First-principles data

We ran optB88-vdW on Ba2AuCu (R3m, No. 160) (under uniaxial strain of +2.4% in the [1-100] direction) and found that its calculated band gap is 0.00 eV. We ran TASK on Rb2Cu2TeSe (Amm2, No. 38) and found that its calculated smallest direct gap is 2.253 eV. We ran DFT-r2SCAN on ZrGe2O6 (P-31m, No. 162) (sheared by +4.5% between the [11-20] and [0001] axes) and found that its lowest optical phonon at the zone centre (negative if imaginary) is 174.1 cm⁻¹, its mean electronic relative permittivity is 4.279 and its long-wavelength refractive index (mean over directions) is 2.068. When Sc3RuRh2 (P-3m1, No. 164) is calculated with PET-OMAD-S (machine-learned potential), the transverse speed of sound in a polycrystal is 2.911 km/s and the elastic Debye temperature is 384.2 K. We ran r2SCAN+rVV10 on K4CdAsP (R3m, No. 160) and found that its energy of mixing from K4CdAs2 and K4CdP2 in the R-3m structure is 0.893 meV/atom. We ran DFT-PBEsol on MgCd3Hg2Te6 (P3m1, No. 156) and found that its elastic constant C44 is 10.71 GPa, its Poisson's ratio (Hill average) is 0.353, its longitudinal speed of sound in a polycrystal is 3.056 km/s, its transverse speed of sound in a polycrystal is 1.455 km/s and its elastic Debye temperature is 150.1 K. We ran N12 on Mo2MnVPt4 (Cmmm, No. 65) and found that its energy of formation is -0.31 eV per atom. We ran MS2 on RbCuSe (P-6m2, No. 187) (remark: doubtful: it includes the strain energy of another functional's geometry) and found that its energy of formation is -0.63 eV per atom. We ran DFT-r2SCAN on Na3Ca3P2Sb (P-62m, No. 189) and found that its volume is 24.6 Å³ per atom. When Zr2PtS6 (P-3m1, No. 164) (under uniaxial strain of +3% in the [1-100] direction) is calculated with r2SCAN+D3(BJ) (remark: without LO-TO splitting), the top optical phonon is 354 cm⁻¹. We ran DFT-r2SCAN on WSi (P4/nmm, No. 129) (under uniaxial strain of +1% in the [100] direction) and found that its volume is 14.0 Å³ per atom. We ran PET-OMAD-S (machine-learned potential) on Ta2V2CN (Pm, No. 6) and found that its lowest optical phonon at the zone centre (negative if imaginary) is 142.5 cm⁻¹.